* a free-standing (100) film of 6 cation layers cut from antipolar orthorhombic (Pbca) ZrO2, indexed on a 10.1 × 5.3 × 5.1 Å cell, with 2 HCl taken up on each face per 27 Å² cell: one-shot HSE06 on r2SCAN+rVV10 orbitals and geometries (remark: this method missed its lab check; sensitive to the arrangement of H; the k-mesh can miss a band edge) E_vac − E_VBM(bulk) averaged over both surfaces 9.61 eV
* freestanding (110)-oriented monoclinic HfO₂ (P21/c) thin film with a thickness of 8 cation layers, NH substituted for O on both faces, 1 per face per 38 Å² cell: HSE06 on r2SCAN+rVV10 geometries (remark: this method missed its lab check; sensitive to the arrangement of H; the k-mesh can miss a band edge) E_vac − E_VBM(bulk) averaged over both surfaces 6.56 eV
* freestanding (110)-oriented tetragonal Hf₀.₅Zr₀.₅O₂ (P42/nmc) thin film with a thickness of 8 cation layers, orientation given in the axes of a 3.6 × 3.6 × 5.2 Å cell, Hf planes alternating with Zr planes, both faces clean: r2SCAN+rVV10 (remark: the same calculation in HSE06 missed its lab check; it may have no barrier to the lower form; only metastable; the k-mesh can miss a band edge) E_vac − E_VBM(bulk) averaged over both surfaces 7.99 eV
* a free-standing (110) film of 4 cation layers cut from rutile (P42/mnm) TiO2, 2×1 cell, with 2 NH3 taken up on each face per 38 Å² cell: r2SCAN+rVV10 (remark: not checked against measurements; sensitive to the arrangement of H; the k-mesh can miss a band edge) energy from the valence band maximum to the vacuum level (average of both surfaces) 4.73 eV, mean electron affinity of the two faces 2.28 eV, calculated electronic band gap (counting any surface states) 2.45 eV